| formula | space group | theory | result |
|---|---|---|---|
| Sc2HfZrN4 | #123 | PBEsol | phonon-limited resistivity at 300 K along the best direction 8.97 μΩ cm; ratio of the highest to the lowest resistivity by direction 1.06; resistivity at 300 K of a square wire 8 nm wide 17.8 μΩ cm |
| LiPdH | #123 | r2SCAN | phonon-limited resistivity at 300 K along the best direction 2.75 μΩ cm; ratio of the highest to the lowest resistivity by direction 1.71; phonon-limited resistivity at 77 K by Ziman's formula in r2SCAN 0.37 μΩ cm; rise of the phonon-limited resistivity with temperature at 300 K in r2SCAN 0.537 % per K; Drude lifetime of the electrons at 300 K in r2SCAN 28.1 fs; plasma energy in r2SCAN 6.76 eV |
| SrNiP | #187 | PBEsol | phonon-limited resistivity at 300 K along the best direction 12.58 μΩ cm; ratio of the highest to the lowest resistivity by direction 16.06; phonon-limited resistivity at 77 K by Ziman's formula 2.39 μΩ cm; rise of the phonon-limited resistivity with temperature at 300 K 0.38 % per K; Drude lifetime of the electrons at 300 K 13.4 fs; plasma energy in PBEsol 4.47 eV |
| Ba3Al2Ge2 | #71 | r2SCAN | phonon-limited resistivity at 300 K along the best direction 50.76 μΩ cm |
| LiCa2Ga | #225 | PBEsol | phonon-limited resistivity at 300 K along the best direction 69.66 μΩ cm; ratio of the highest to the lowest resistivity by direction 1.00; phonon-limited resistivity at 77 K by Ziman's formula 13.04 μΩ cm; rise of the phonon-limited resistivity with temperature at 300 K 0.35 % per K; Drude lifetime of the electrons at 300 K 11.2 fs; plasma energy in PBEsol 2.51 eV |
| Y2AlSi2 | #71 | PBEsol | phonon-limited resistivity at 300 K along the best direction 16.64 μΩ cm; ratio of the highest to the lowest resistivity by direction 2.48; resistivity at 300 K of a square wire 8 nm wide 26.6 μΩ cm |
| La2OsN4 | #139 | r2SCAN | phonon-limited resistivity at 300 K along the best direction 25.31 μΩ cm |
| HfBeB | #194 | PBEsol | phonon-limited resistivity at 300 K along the best direction 11.53 μΩ cm; ratio of the highest to the lowest resistivity by direction 1.10; phonon-limited resistivity at 77 K by Ziman's formula 1.20 μΩ cm; rise of the phonon-limited resistivity with temperature at 300 K 0.46 % per K; Drude lifetime of the electrons at 300 K 12.2 fs; plasma energy in PBEsol 5.80 eV |